Simulation summary

gaseous SiCl2(OMe2)⁻, doublet, in loosely held pieces, anion of: dichloro(dimethyl ether)silicon by ωB97X-D3(BJ) → shortest d(Si–Cl) 2.212 angstrom, Si–O separation 4.797 angstrom
low-density amorphous InGaZnO₄ (5.24 g/cm³), O atom (bonded to 1 In and 2 Ga at 1.81 to 2.23 Å), sample 3, generated by quenching, no defect introduced by HSE06 on r²SCAN geometries (remark: such values missed their lab check; a learned potential made the glass) → C_Q(¹⁷O) 5.45 MHz
bare Rh(111) slab, Si atom (bonded to 3 N, and to 2 Rh of the surface) of intact adsorbed SiH(NMe2)3, surface coverage 1.01 nm⁻² by PBEsol ΔSCF on r²SCAN+rVV10 geometries (remark: its lab check passed, but had no case like this; partly dissociated, with a bond stretched by over 18%; at best metastable, as a reacted form is lower) → Si 2p3/2 BE (vs. E_F, one-point calibration to experiment) 100.35 eV
isolated neutral Li–Xe diatomic system, lowest electronic state found, head-on collision, vs. center-of-mass energy by scalar-relativistic CCSD(T) (remark: not checked against measurements) → turning-point distance for a collision energy of 1000 eV 0.3427 angstrom, turning-point distance for a collision energy of 3000 eV 0.208 angstrom